Calculated properties

According to r²SCAN+U, MnSnSbO₆ (space group C2/c) has a Weiss temperature of 57 K.
According to r²SCAN+SOC, Bi2OSe2 (space group Cmc21) has a r2SCAN+SOC band gap of 0.60 eV.
According to r2SCAN, SrCu₃Al₂ (space group Cmcm) has an abs(CQ) for Al of 2.96 MHz and a frequency of the uppermost Al NQR line of 0.796 MHz.
At the r²SCAN+rVV10 level, C₁₄H₁₀Cl₄FeO₂S₇ (space group P-1) shows a mean net atomic charge of Fe from Bader analysis of 1.53 e, a mean net atomic charge of H from Bader analysis of 0.07 e, a mean net atomic charge of C from Bader analysis of -0.01 e, a mean net atomic charge of O from Bader analysis of -1.12 e, a mean net atomic charge of S from Bader analysis of 0.36 e and a mean net atomic charge of Cl from Bader analysis of -0.60 e.
According to r²SCAN+U, SrMn₂O₄ (space group Pmmn) has a distance between the nearest manganese and oxygen atoms of 1.89 Å and a distance between the nearest strontium and oxygen atoms of 2.40 Å.
According to r²SCAN+SOC, SiTe (space group C2) has a r2SCAN+SOC band gap of 0.53 eV. Experiment gives SiTe (amorphous) an optical gap of 1.24 eV (mobility edge to mobility edge transition, pump-probe reflectivity).
At the r2SCAN level, Ba₂Pt₅Cu₅ (space group Pmmm) shows a worst-axis resistivity scaling figure of merit ρ0 × λ of 24.2 ×10⁻¹⁶ Ω m².
According to r²SCAN+rVV10 shifted to the HSE06 gap, K2MnZr2Te6 (space group C2/m) has a principal refractive index at 589 nm (7° from a) of 3.62, a n (λ = 589 nm, E nearly ⊥ ab) of 3.38 and a n(589 nm) at 6° from the b axis of 3.74.
At the r2SCAN level, Pt4InSn12 (space group Im-3) (remark: metallic, and in good metals electrons carry most of the heat) shows a B/G of 4.92, a speed of sound (longitudinal) of 3.39 km/s, a shear wave velocity of 1.35 km/s, an average acoustic velocity of 1.53 km/s, a Debye temperature of 156 K and an amorphous limit of the lattice thermal conductivity of 0.39 W/mK.
According to r²SCAN+rVV10, C₆H₂₀I₄N₂O₂Pb (space group P2₁/c) has a mean net atomic charge of N from Bader analysis of -1.13 e, a mean net atomic charge of H from Bader analysis of 0.23 e, a mean net atomic charge of Pb from Bader analysis of 1.02 e, a mean net atomic charge of C from Bader analysis of 0.26 e, a mean net atomic charge of O from Bader analysis of -1.18 e and a mean net atomic charge of I from Bader analysis of -0.62 e.
According to r2SCAN, Ca₂MnIr₃Si₄ (space group P-4m2) has a plasma energy ħω_p of 3.83 eV, a vF,rms of 4.34 ×10⁵ m/s, a resistivity–mean free path product (ρλ) of 15.7 ×10⁻¹⁶ Ω m², an ωp,min of 1.43 eV, a maximum Drude plasma frequency of 4.58 eV and a ρλ along the most favorable axis of 11.1 ×10⁻¹⁶ Ω m².
At the r2SCAN level, Ta₃C₂ (space group R-3m) shows an interband contribution to ε2 at 0.5 eV of 51, an interband contribution to ε2 at 0.75 eV of 38, an interband contribution to ε2 at 1 eV of 28, an interband contribution to ε2 at 1.25 eV of 21, an interband contribution to ε2 at 1.5 eV of 21 and an interband contribution to ε2 at 2 eV of 23.